DFT results

formula & symmetry & theory & DOS within ~0.4 eV of E_F [states/eV per atom] \\
\hline
VWB4 & Pmma & SG4 & 0.450 \\
Sc4CuO7 & C2/m & hybrid DFT (HSE06) & 0.047 \\